DFT results

Task: estimate the r2SCAN+D3(BJ) result for Mo2S6Se2VW (P1).
Answer: D(E) averaged from about 0.4 eV below to about 0.4 eV above E_F 0.332 states/eV per atom, highest zone-center phonon frequency of the computed cell 419.6 1/cm and alloy formation enthalpy from the Cm parent compounds WMoS3Se and VMoS3Se 0.120 meV per atom

Task: estimate the LDA result for AlBaSnZn2 (Fmm2).
Answer: D(E) averaged from about 0.4 eV below to about 0.4 eV above E_F 0.352 states/eV per atom